crystal; symmetry; system; functional; remark; result
initially bare InP(110), after adsorbing 2.0 O per nm²; -; 1.47 nm² cell; r²SCAN+rVV10; "a rebuilt layer, which a real surface needn't reach; from a provisional projection"; "back-bond strength as mean ICOHP before modification, In–P bonds that stay intact at surface In bonding to 2 added O -4.81 eV; mean ICOHP of remaining indium–phosphorus back bonds after the modification at surface In attached to 2 added O -4.54 eV"
hydroxylated w-ZnO(0001) with a bridging OH coverage of 5.6 nm⁻²; -; "N atom (bonded to 2 C and Si, and to Zn of the surface; one of 2 alike) of intact adsorbed SiMe2(NMe2)2, adsorbed at a surface density of 0.92 × 10¹⁴ per cm²"; r²SCAN ΔSCF on r²SCAN+rVV10 geometries; "its lab check passed, but had no case like this; the slab has an unscreened polarization field; the slab's own field lowers the top's lines by roughly 0.2 eV against the substrate's; a bond of the surface opens"; N 1s binding energy (referenced to the vacuum level of the adsorbate-free surface, calibrated to one measured line) 402.30 eV
the gas-phase dissociative electron attachment e⁻ + Ni(OH)(dmamp) → Ni(dmamp)⁻ + OH; -; dmamp: 1-dimethylamino-2-methyl-2-propoxo; B2GP-PLYP-D3(BJ)//ωB97X-D3(BJ); "not checked against measurements; a ground state's spin is unsure; an electronic state is unsure"; thermochemical threshold at 0 K 4.32 eV
surface reaction AlH(CH3)_ads → AlH_ads + CH3_ads at the Al/Ru-terminated (110) surface of RuAl; -; -; harmonic transition-state theory on RPBE//rev-vdW-DF2; -; "log10 of the forward rate constant in s⁻¹ at 200 °C -7.6; log10 of the forward rate constant in s⁻¹ at 300 °C -4.2; log10 of the forward rate constant in s⁻¹ at 400 °C -1.9; common logarithm of the rate constant of the back reaction in s⁻¹ per site, at 300 °C and unit coverages 6.0"
Ti(CH3CH(CH2)O)(CH3CH(CH3)O) adsorbed on Si/Ti-terminated Ti5Si3(0001); -; -; rev-vdW-DF2; the program warned about an electronic state; "d_Ti–O of the adsorbed species 1.99 Å; d_C–O of the adsorbed species 1.45 Å"
Zr2Al2O7 (amorphous); -; one Ne atom; transition-state theory on rev-vdW-DF2 on r²SCAN+rVV10 geometries; "not checked against measurements; a learned potential made the glass; uncertain by an order of magnitude or more; a real film may be far more permeable; in some cells counted from a lower form of the glass"; "log10 permeability in mol/(m s Pa) at 25 °C (dilute-gas limit, median of 5 cells) -67.1; log10 permeability in mol/(m s Pa) at 200 °C (dilute-gas limit, median of 5 cells) -47.5; log10 permeability in mol/(m s Pa) at 400 °C (dilute-gas limit, median of 5 cells) -37.6"
F/NH-terminated a-Si3N4 (4.3 F/nm², 4.3 NH/nm²); -; etch step (*N)2(*NH)SiF + CHF3(g) → (*N)2SiF2 + *NH(CHF2) (CHF3 breaking the Si-N back bond (to *NH)), site: Si, initial bonds: F 1.59 Å, N 1.69 Å, N 1.80 Å, N 1.84 Å, bond broken: 1.69 Å, cell area: 1.16 nm²; r²SCAN+rVV10; "a state is metallic, and so sensitive to the k-mesh; a structure isn't fully relaxed; one patch of a glass that a learned potential made; one site of one small amorphous model; other bonds change too; the surface is metastable, as it has a lower form"; "zero-point vibrational energy (ZPVE) correction to the barrier height from the adsorbed state -0.04 eV; ZPE correction to the transition-state energy relative to the separated reactants -0.01 eV"
4H-SiC; -; Ga_Si-Mg_Si pair, most favourable atomic arrangement for each defect charge; hybrid DFT (HSE06); not checked against measurements; "relaxation volume in charge state 0 11.9 Å3; rate of change of formation energy with (001) in-plane biaxial tensile strain at charge 0 -350 meV/%; lowest slope of formation energy vs. tensile strain among defect orientations, uniaxial stress along [100], charge 0 -140 meV/%; strain derivative of the defect formation energy for uniaxial stress along [100] (tensile strain positive), charge state 0, maximum over defect orientations -135 meV/%"
rutile GeO2; No. 136; Si_Ge-V_O pair, charge +1, spin 1/2, about C2v symmetry, nucleus: Ge with 6 O at 1.88 to 1.93 Å, 3.41 Å from the atom with the most spin; hybrid DFT (HSE06); "this charge is never the stable one; the isotropic part lacks core polarization"; "isotropic hyperfine coupling A_iso of the ⁷³Ge nucleus -39.4 MHz; uniaxial part (A∥ − A_iso)/2 of the Ge-73 hyperfine tensor -1.48 MHz"
HfC; Fm-3m; Ni migration by the vacancy mechanism, on Hf's site, paired with a vacancy of Hf; PBEsol on r²SCAN geometries; "the same calculation in r2SCAN missed its lab check; a lower path may be missing"; activation energy of diffusion at a fixed vacancy concentration 2.32 eV
non-crystalline In-Ga oxide of metal composition In:Ga = 1:5; -; "O atom (bonded to 1 In and 2 Ga; 1.44 Å from the defect) at an O vacancy holding one H (charge -1; as H on metal; the missing O was bonded to 3 Ga; nearest metals Ga at 1.7 Å, Ga at 1.8 Å, Ga at 2.2 Å, In at 3.2 Å and Ga at 3.4 Å)"; LAK on r²SCAN geometries; "such values missed their lab check; a learned potential made the glass; metals trap two of the electrons, and in HSE06 such forms are almost never as stable as charge +1"; oxygen-17 quadrupolar coupling C_Q -5.24 MHz
La2O3(0001) (hexagonal phase, clean surface); -; "C atom (bonded to 3 H and Si; one of 6 alike) of intact adsorbed SiMe3(NHSiMe3), adsorbed at a surface density of 0.83 × 10¹⁴ per cm²"; r²SCAN on r²SCAN+rVV10 geometries; a little less sure, as it converged slowly; "q_Bader(C) with the core hole (hole charge included) -1.37 e; increase in the adsorbate's Bader electron population with the core hole (an overestimate of the charge transfer) 0.09"